Formula & Symmetry & System & Theory & Remark & Result \\
\hline
polar orthorhombic (Pca21) Hf0.5Zr0.5O2 with Dy on 12.5% of the cation sites and compensating vacancies on 3.12% of the O sites & - & stress-free, one quasi-random Hf14Zr14Dy4O62 cell, uniform polarization reversal with oxygen crossing the cation planes, through Pbcm & r2SCAN+rVV10 & - & mean anion travel with respect to the cation sublattice 0.771 Å; effective charge per anion over the polarisation reversal path -2.01 e \\
F-43m SiGe host with phosphorus incorporated at 3.7% of the germanium lattice positions (8.7×10²⁰ cm⁻³) & - & ordered alloy phase, periodic dopants in the neutral charge state, undoped r2SCAN lattice vectors, spin-orbit effects omitted & r²SCAN & the same calculation in HSE06 missed its lab check; the Fermi level is uncertain & Fermi level position above the VBM 1.006 eV \\
bare Cu(111) as against amorphous SiO2 with 4.1 × 10¹⁴ OH/cm² & - & initial uptake of trichloro(cyclopentadienyl)hafnium after the inhibitor aniline (100 Pa; a full layer wherever it stays), at 10 Pa precursor & transition-state theory on r2SCAN+rVV10 (no better than guessing on published processes) & this method missed its lab check on sticking probabilities; first steps on ideal surfaces, not a film's selectivity; one patch of a glass that a learned potential made; the limits are for a further step that takes 1 s or no time; the slab has a lower form; this approach missed its lab check on selectivity; uptake on Cu(111) is rough; uptake on SiO2 may be too low & lower bound on the orders of magnitude by which uptake is faster on Cu(111) than on SiO2 at 150 °C -41.3; lower bound on the orders of magnitude by which uptake is faster on Cu(111) than on SiO2 at 250 °C -33.2; lower bound on the orders of magnitude by which uptake is faster on Cu(111) than on SiO2 at 350 °C -4.8; upper limit of the log10 uptake-rate ratio Cu(111)/SiO2 at 150 °C -23.8; upper limit of the log10 uptake-rate ratio Cu(111)/SiO2 at 250 °C -19.0; upper limit of the log10 uptake-rate ratio Cu(111)/SiO2 at 350 °C 2.8 \\
gas-phase dissociative electron attachment e⁻ + As(iPr)Cl2 → AsCl2 + iPr⁻ & - & - & CCSD(T)//ωB97X-D3(BJ) & not checked against measurements & thermochemical threshold Eth(0 K) 2.80 eV \\
L12 Ir3Ti & Pm-3m, #221 & - & PBEsol & not checked against measurements & AFS (sum of spin-up and spin-down) 39.9 Å⁻²; ⟨vF⟩ 5.87 ×10⁵ m/s; N(EF) 0.729 states/(eV atom) \\
bare Si(100), with buckled dimers (p(2×2)) & - & O atom (in OS; bonded to S, and to Si of the surface) of reacted SOCl2 (split into OS (on Si) and 2 × Cl (on Si)), coverage 0.85 per nm² & r2SCAN+rVV10 & other products may be lower & r(O-S) 1.71 Å; interatomic distance of the O-Si bond (adsorbate to substrate) 1.68 Å; height z (z = 0 at the top heavy atom of the adsorbate-free surface) 1.1 Å \\
5-atom Ag nucleus on a Mo(110) substrate & - & lowest total energy among the structures sampled, no cluster-surface reaction & PBEsol & the same calculation in r2SCAN+rVV10 missed its lab check & island binding energy per atom with respect to well-separated adatoms (> 0 if bound) 0.19 eV; energy required to detach a single atom from the cluster onto the bare surface as an isolated adatom 0.29 eV; ΔE per atom relative to bulk metal -0.14 eV; Eb = (E_slab + n E_atom − E_cluster/slab)/n 3.23 eV; splitting energy into 3-atom + 2-atom adsorbed clusters 0.43 eV \\
orthorhombic NiSi & Pnma, #62 & substrate-free layer, 0.56 nm thick, parallel to the (001) plane, [100] transport at 300 K, 8 atomic layers, two Si-terminated surfaces with an as-cut outer Si–Ni interlayer distance of 0.59 Å & PBEsol on rescaled r2SCAN geometries & not checked against measurements; a slightly lower magnetic state may exist & ballistic Landauer conductance per width 4.88 G₀/nm; ballistic conductance per unit cross-sectional area 0.680 ×10¹⁵ S/m²; ballistic G/A as a fraction of the bulk value 1.04; conductivity ratio σ/σ_bulk assuming equal, constant relaxation times 0.579 \\